{"formula": "Rh(CO) adsorbed on Rh(111)", "xc": "rev-vdW-DF2", "nearest-neighbour distance from adsorbate Rh to surface Rh [Å]": 2.51, "nearest-neighbour C_ads–Rh_surf distance [Å]": 1.98, "Rh-C bond length of the adsorbed species [Å]": 1.95, "C-O bond length of the adsorbed species [Å]": 1.18}